Calculated properties

When Be₄NiO₅ [Pmn2₁] is calculated with r2SCAN+U, the ΔEf is -2.66 eV per atom. We ran r2SCAN meta-GGA on Mn3CoGe4 [R3] and found that its ΔEf is -0.04 eV per atom. When GeV₂S₇ [P-1] is calculated with r2SCAN+rVV10, the ΔEf is -0.73 eV per atom. We ran DFT (PBEsol) on Re₂MnB [Cmcm] and found that its ΔEf is -0.21 eV per atom. When Fe₇(BF₄)₂F₁₈ [P-1] is calculated with r2SCAN+U, the ΔEf is -2.70 eV per atom. When Ni₆Ir [R-3] is calculated with r2SCAN meta-GGA, the ΔEf is 0.00 eV per atom. We ran r2SCAN+rVV10 on CoGaSn₂Sb₃ [Cm] and found that its ΔEf is 0.10 eV per atom. When Ti₂Nb₇S₁₄ [Cmcm] is calculated with r2SCAN meta-GGA, the ΔEf is -1.44 eV per atom. When TiFeAl [Imma] is calculated with r2SCAN meta-GGA, the ΔEf is -0.34 eV per atom. When AcScHfO₅ [Pbam] is calculated with r2SCAN meta-GGA, the ΔEf is -3.80 eV per atom. When Mg₂NbN₃ [I4/m] is calculated with r2SCAN meta-GGA, the ΔEf is -1.07 eV per atom. We ran r2SCAN meta-GGA on TaZn [Pnma] and found that its ΔEf is -0.02 eV per atom. When Bi2Cu2O5 [P42/m] is calculated with r2SCAN+rVV10, the ΔEf is -1.04 eV per atom. We ran r2SCAN meta-GGA on Mg3CdS4 [P-43m] and found that its ΔEf is -1.44 eV per atom. We ran r2SCAN meta-GGA on SrZn₂Te₂O₇ [C2] and found that its ΔEf is -1.66 eV per atom. When Ni₆Fe₁₀O₂₁ [P-3] is calculated with r2SCAN+U, the ΔEf is -1.52 eV per atom. We ran r2SCAN meta-GGA on Cu2P4S11 [C2] and found that its ΔEf is -0.25 eV per atom. We ran r2SCAN meta-GGA on BaZnO [P4/nmm] and found that its ΔEf is -1.83 eV per atom. When Cr5C2Se [P21] is calculated with r2SCAN meta-GGA, the ΔEf is -0.10 eV per atom. We ran r2SCAN meta-GGA on SrYSnSb3 [Cmcm] and found that its ΔEf is -0.77 eV per atom. We ran DFT (PBEsol) on CuV₂S₄ [F-43m] and found that its ΔEf is -0.84 eV per atom. When Li₂Hg₂Te₃ [R-3m] is calculated with optB86b-vdW, the ΔEf is -0.39 eV per atom. When B₃C₁₀N₃ [Cm] is calculated with r2SCAN meta-GGA, the ΔEf is -0.47 eV per atom. When ZnNbF₆ [P4₂/m] is calculated with r2SCAN meta-GGA, the ΔEf is -2.91 eV per atom.